First-principles data

[r2SCAN ΔSCF] amorphous InGaZnO4 of low density (5.53 g/cm³), O atom (of those within 4 Å) whose 1s level changes most at an O vacancy (charge 0) (remark: not checked against measurements; a learned potential made the glass; some sites may ionize in a larger cell; some sites include a lasting rearrangement of the glass): core-level O 1s binding-energy shift (relative to its element's mean in the defect-free film, mean over 31 sites) = -0.10 eV, core-level O 1s binding-energy shift (relative to its element's mean in the defect-free film, lowest of 31 sites) = -1.12 eV, core-level O 1s binding-energy shift (relative to its element's mean in the defect-free film, highest of 31 sites) = 1.25 eV, scatter (1σ) of the core-level O 1s binding-energy shift (over 31 sites) = 0.56 eV, core-level O 1s binding-energy shift (relative to its element's mean in the defect-free film, mean over the 5 sites where it's bonded to 2 Ga and 1 Zn) = 0.14 eV, core-level O 1s binding-energy shift (relative to its element's mean in the defect-free film, mean over the 4 sites where it's bonded to 2 In and 1 Ga) = -0.32 eV
[r2SCAN ΔSCF on r2SCAN+rVV10 geometries] dimerized Si(100) (2×1) with a monolayer of Cl, one on each dimer atom, O atom (in Cl2MoO2; bonded to Mo, and to Si of the surface) of reacted MoO2Cl2 (turned into Cl3MoO2 (with Cl from the slab, on Si)), adsorption density 0.85 nm⁻² (remark: not checked against measurements; other products may be lower; less sure, as electrons probably drifted into a level that the hole pulls down): core-level O 1s binding-energy shift (relative to O bonded to Mo in gaseous MoO2Cl2) = -1.81 eV, final-state (screening) part of the O 1s shift (relative to O bonded to Mo in gaseous MoO2Cl2) = -1.96 eV
[r2SCAN ΔSCF] amorphous In-Ga-Zn oxide (In:Ga:Zn = 2:1:1), O atom (neighbours Ga at 1.98 Å (which has 5 O), Ga at 2.04 Å (5 O), Zn at 2.11 Å (4 O), In at 2.15 Å (5 O); 2.53 Å from the defect) at an O vacancy holding one H (charge +1; as H on metal; the missing O was bonded to 1 In, 1 Ga and 1 Zn; nearest metals Zn at 1.7 Å, In at 2.1 Å, Ga at 2.5 Å, Ga at 3.0 Å and Zn at 3.6 Å) (remark: not checked against measurements; a learned potential made the glass; includes a lasting rearrangement of the glass; without the cell's charged background, about 0.2 eV higher per unit of positive charge): core-level O 1s binding-energy shift (relative to its element's mean in the defect-free film) = 0.38 eV
[PBEsol ΔSCF on HSE06 geometries] amorphous HfO2 on amorphous InGaZn4O7, O atom (bonded to 3 Zn at 1.96 to 2.09 Å and 1 Hf at 2.21 Å; 1.5 Å into the amorphous InGaZn4O7 from the interface) in a stack (remark: atoms' shifts narrowly missed their lab check; one small model of the interface): core-level O 1s binding-energy shift (relative to the mean line inside the amorphous InGaZn4O7) = -0.54 eV, initial-state part of the O 1s shift (relative to the mean line inside the amorphous InGaZn4O7) = -0.66 eV, final-state (screening) part of the O 1s shift (relative to the mean line inside the amorphous InGaZn4O7) = 0.12 eV
[r2SCAN ΔSCF] amorphous Ga2O3, O atom (of a hydroxyl; neighbours Ga at 1.86 Å (which has 4 O), Ga at 1.96 Å (5 O); H at 0.994 Å; 0.99 Å from the defect) at interstitial H (charge +1; as a hydroxyl; nearest metals Ga at 2.4 Å, Ga at 2.5 Å, Ga at 2.6 Å, Ga at 2.7 Å and Ga at 3.2 Å) (remark: a learned potential made the glass; without the cell's charged background, about 0.2 eV higher per unit of positive charge): core-level O 1s binding-energy shift (relative to its element's mean in the defect-free film) = 1.42 eV
[PBEsol ΔSCF on HSE06 geometries] a-HfO2/a-SiO2 stack, O atom (bonded to 3 Hf at 2.00 to 2.65 Å; 3.8 Å from the defect's centre; 4.2 Å into the amorphous HfO2 from the interface) at a regular Hf atom (as a self-trapping site) (charge -2; 2.0 Å into the amorphous HfO2 from the interface) in a stack (remark: atoms' shifts narrowly missed their lab check; one small model of the interface; includes a wider rearrangement of the stack): core-level O 1s binding-energy shift (relative to the same atom without the defect) = -0.64 eV, initial-state part of the O 1s shift (relative to the same atom without the defect) = -0.60 eV, final-state (screening) part of the O 1s shift (relative to the same atom without the defect) = -0.04 eV
[r2SCAN ΔSCF] amorphous phase of In-Ga-Zn-O with 1:1:2 cation stoichiometry, O atom (neighbours Ga at 1.83 Å (which has 4 O), Ga at 1.84 Å (4 O), In at 2.21 Å (6 O)), quenched sample no. 1, free of defects (remark: not checked against measurements; a learned potential made the glass): core-level O 1s binding-energy shift (relative to its element's mean in the defect-free film) = 0.46 eV
[r2SCAN ΔSCF] amorphous phase of In-Ga-Zn-O with 1:3:2 cation stoichiometry, O atom (neighbours Ga at 1.83 Å (which has 4 O), Ga at 1.85 Å (4 O), Zn at 1.96 Å (4 O)), quenched sample no. 7, free of defects (remark: not checked against measurements; a learned potential made the glass): core-level O 1s binding-energy shift (relative to its element's mean in the defect-free film) = 0.58 eV
[HSE06 ΔSCF on r2SCAN geometries] amorphous phase of In-Ga-Zn-O with 4:1:1 cation stoichiometry, O atom (neighbours Ga at 1.90 Å (which has 4 O), In at 2.23 Å (5 O), In at 2.26 Å (6 O), In at 2.28 Å (6 O); 3.59 Å from the defect) at an O vacancy holding one H (charge -1; as H on metal; the missing O was bonded to 1 In and 2 Ga; nearest metals Zn at 1.7 Å, In at 1.8 Å, In at 2.3 Å, In at 2.4 Å and Ga at 3.5 Å) (remark: not checked against measurements; a learned potential made the glass; metals trap two of the electrons, and in HSE06 such forms are almost never as stable as charge +1; without the cell's charged background, about 0.2 eV higher per unit of positive charge): core-level O 1s binding-energy shift (relative to its element's mean in the defect-free film) = -0.25 eV
[r2SCAN ΔSCF on r2SCAN+rVV10 geometries] hydroxylated monoclinic HfO2(-111), with 2.3 terminal OH and 2.3 bridging OH per nm², O atom (bonded to H and C; donating an H bond to O) of intact adsorbed acetic acid, coverage 0.76 per nm² (remark: not checked against measurements; at best metastable, as a reacted form is lower): core-level O 1s binding-energy shift (relative to O bonded to H and C in gaseous AcOH) = -1.88 eV, initial-state part of the O 1s shift (relative to O bonded to H and C in gaseous AcOH) = -0.10 eV, final-state (screening) part of the O 1s shift (relative to O bonded to H and C in gaseous AcOH) = -1.78 eV
[HSE06 ΔSCF on r2SCAN+rVV10 geometries] hydroxylated h-La2O3(0001) with 10.0 OH nm⁻², surface O atom (bonded to 3 La, and to Mo of the adsorbate; 0.7 Å below the adsorbate-free surface's top heavy atom) beside the adsorbed product of the step O-H* + MoO2Cl2 → O-MoO2Cl* + HCl, adsorption density 0.83 nm⁻² (remark: its lab check passed, but had no case like this; one of several forms of this termination; the surface is metastable, as it has a lower form; the substrate's O line converged slowly; the product may have lower forms; a little less sure, as it converged slowly): core-level O 1s binding-energy shift (relative to the substrate's own line) = 2.08 eV
[HSE06 ΔSCF] a-HfO2/a-InGaZnO4 stack, O atom (bonded to 1 H at 0.97 Å and 2 Hf at 2.23 to 2.25 Å; bonded to the added H; at the interface) at interstitial H (charge +1; 0.4 Å into the amorphous HfO2 from the interface) in a stack (remark: atoms' shifts narrowly missed their lab check; one small model of the interface; includes a wider rearrangement of the stack): core-level O 1s binding-energy shift (relative to the same atom without the defect) = 1.57 eV